Q: What does r²SCAN+U give for Mn2PaF11 (C2/c)?
A: The energy above the convex hull is 76 meV atom⁻¹, the ρ is 4.72 g/cm^3 and the spin-orbit-corrected formation energy per atom is -3.251 eV atom⁻¹.